First-principles data

gaseous GeMe(SiH3), name: methyl(silyl)germanium | ωB97M-V//ωB97X-D3(BJ) | Ge 4p share of the extra electron's orbital in the relaxed anion 88 % | H 1s share of the extra electron's orbital in the relaxed anion 8 % | root-mean-square radius of the extra electron's orbital in the relaxed anion 2.0 Å
gaseous GeEt, name: ethylgermanium | ωB97M-V//ωB97X-D3(BJ) | Ge 4p share of the extra electron's orbital in the relaxed anion 97 % | root-mean-square radius of the extra electron's orbital in the relaxed anion 2.1 Å
gaseous GeI2, name: diiodogermylene | ωB97M-V//ωB97X-D3(BJ) | Ge 4p share of the extra electron's orbital in the relaxed anion 82 % | I 5p share of the extra electron's orbital in the relaxed anion 15 % | root-mean-square radius of the extra electron's orbital in the relaxed anion 2.1 Å